Simulation summary

Crystal  Space group  Case  Method  Remark  Axial ¹⁸⁷Re hyperfine coupling b (A∥ = a + 2b) [MHz]
IGZO  P2/m, No. 10  Re_Ga, Ga and Zn ordered in rows, charge +3, spin 1/2, about Cs symmetry, nucleus: Re with 5 O at 1.79 to 2.08 Å, part of the defect and with the most spin  DD-PBE0 on HSE06 geometries  transition-metal guests' couplings missed their lab check; the orbital term is left out, and may be large  -228